Computed values

gaseous Ru(Si(OSiH3)3)(dmbd)(CH3)(CO)2, dmbd: 2,3-dimethylbutadiene | ωB97X-D3(BJ) | electric dipole moment 4.96 D
gaseous Ti(OH)Cl3 | ωB97X-D3(BJ) | electric dipole moment 2.68 D
gaseous Bi2F10, the dimer of BiF5, from the crystal with space group I4/m, 1 formula unit per primitive cell | rev-vdW-DF2 (remark: the crystal's bond lengths may be wrong, to judge by measurements) | electric dipole moment 0.00 D | lowest normal-mode frequency (harmonic) 54 cm^-1
gaseous Ti(OMe)4(AsH3), name: (arsine)tetramethoxotitanium | ωB97M-V without VV10//ωB97X-D3(BJ) | electric dipole moment 0.26 D
gaseous Cu(SiF2I) | ωB97X-D3(BJ) (remark: a species has a lower, rearranged form) | electric dipole moment 5.61 D
gaseous Sc(NH2)(OEt)2, name: amidodiethoxoscandium | ωB97M-V without VV10//ωB97X-D3(BJ) | electric dipole moment 0.78 D
gaseous Ni(PH2)Cl | ωB97X-D3(BJ) | electric dipole moment 4.45 D